First-principles data

* ZnO (zinc monoxide), N_O, charge -1, C3v symmetry, local vibrational mode: the highest of 3, 2-fold degenerate: RPBE at r²SCAN's lattice (remark: its lab check passed, but had no case like this) ν_harm 642 cm^-1
* gas-phase dissociation HfCp2(OH)⁻ → HfCp(OH)⁻ + Cp: ωB97M-V//ωB97X-D3(BJ) (remark: not checked against measurements; more diffuse functions might bind the anion more; the ion is at best metastable) energy change on dissociation at 0 K 4.08 eV